A Pd substitutional on Ru (PdRu) in Co₂RuTa (space group P4/mmm, No. 123) (site fraction 1/8) was studied in PBEsol, where its density of states within about 0.4 eV of the Fermi level equals 1.035 states/eV per atom. Within PET-OMat-S (machine-learned potential), MnFeP2 (space group Pmn21) is found to have a volume of 11.5 Å³ per atom. a Li₅NCl₂(11-20) slab (space group R-3m, No. 166) (9.0 Å slab) was studied in r2SCAN, where its ionization potential equals 3.59 eV. a Na₃I₂Br(11-20) slab (space group P-6m2, No. 187) (8.6 Å slab) was studied in PBE+D3(BJ), where its electron affinity equals 2.05 eV. ZrTiSi2 (space group P21/m) was studied in MACE-MPA-0 (machine-learned potential), where its formation energy equals -0.82 eV per atom. Measurements on ZnSe (P63mc) find a band gap of 2.8 eV (wurtzite). wurtzite ZnSe (space group P63mc) was studied in HSEsol, where its computed smallest direct gap equals 2.438 eV. Within PBE, a Zn substitutional on Al (ZnAl) in beta-AlCo (6.25% Zn doping) is found to have a density of states within about 0.4 eV of the Fermi level of 0.426 states/eV per atom. A neutral Sn-on-Ge antisite defect (SnGe) in ordered Ge₀.₅SiSn₀.₅C (space group Cm, No. 8) (pure-element reservoirs, 36-atom supercell) was studied in LDA, where its formation energy equals 1.28 eV.